First-principles data

r2SCAN predicts that Ni4Ga3 (R-3) has a resistivity times mean free path along worst axis of 11.4 ×10⁻¹⁶ Ω m².
r2SCAN predicts that tetragonal Ti2TaBi intermetallic (P4/mmm) has a resistivity times mean free path along worst axis of 16.3 ×10⁻¹⁶ Ω m².
r2SCAN predicts that tetragonal Pd9Cu2Bi intermetallic (P4/mmm) has a resistivity times mean free path along worst axis of 19.6 ×10⁻¹⁶ Ω m².
r2SCAN predicts that monoclinic CIr2La2Si2 (C2/m) has a resistivity times mean free path along worst axis of 34.0 ×10⁻¹⁶ Ω m².
r2SCAN gives orthorhombic TaVCr intermetallic (Imma) a resistivity times mean free path along worst axis of 16.8 ×10⁻¹⁶ Ω m².
r2SCAN gives tetragonal Ti2WPd intermetallic (P4/mmm) a resistivity times mean free path along worst axis of 21.0 ×10⁻¹⁶ Ω m².
r2SCAN gives Zn3Ga2Al3 (Immm) a resistivity times mean free path along worst axis of 7.80 ×10⁻¹⁶ Ω m².
r2SCAN predicts that tetragonal titanium silicide Ti3Si (I-4) has a resistivity times mean free path along worst axis of 39.1 ×10⁻¹⁶ Ω m².
r2SCAN gives rhombohedral Y4Mg3Al intermetallic (R-3m) a resistivity times mean free path along worst axis of 24.8 ×10⁻¹⁶ Ω m².
r2SCAN gives NiAu6Zn3 (P21/m) a resistivity times mean free path along worst axis of 14.9 ×10⁻¹⁶ Ω m².
r2SCAN predicts that orthorhombic manganese boride MnB4 (Pnnm) has a resistivity times mean free path along worst axis of 89.2 ×10⁻¹⁶ Ω m².
r2SCAN+rVV10 predicts that tetragonal copper magnesium aluminum telluride Cu2MgAlTe4 (I-42m) has a resistivity times mean free path along worst axis of 31.5 ×10⁻¹⁶ Ω m².
r2SCAN+rVV10 gives orthorhombic platinum telluride PtTe2 (Pnma) a resistivity times mean free path along worst axis of 27.3 ×10⁻¹⁶ Ω m².
r2SCAN predicts that orthorhombic La3Pt intermetallic (Pnma) has a resistivity times mean free path along worst axis of 33.4 ×10⁻¹⁶ Ω m².
r2SCAN predicts that tetragonal SrYAg2 intermetallic (P4/mmm) has a resistivity times mean free path along worst axis of 14.0 ×10⁻¹⁶ Ω m².
r2SCAN gives trigonal Sc2MgCu3 intermetallic (P-3m1) a resistivity times mean free path along worst axis of 13.9 ×10⁻¹⁶ Ω m².